According to r²SCAN+rVV10, ML PtSe2 on a Cd(10-10) electrode has a ΔE_vac on adding the sheet of 0.612 eV.
According to r²SCAN+rVV10, ML WSSe (S side down) on a Zn(10-10) electrode has a ΔE_vac on adding the sheet of -0.514 eV.
At the r²SCAN+rVV10 level, ML α-In2Se3 (octahedral In down) on a Zn(10-10) electrode shows a ΔE_vac on adding the sheet of -0.523 eV.
According to r²SCAN+rVV10, ML α-In2Se3 (tetrahedral In down) on a Cd(10-10) electrode has a ΔE_vac on adding the sheet of 1.35 eV.
According to r²SCAN+rVV10, ML WSi2N4 on a Cd(10-10) electrode has a ΔE_vac on adding the sheet of -0.367 eV.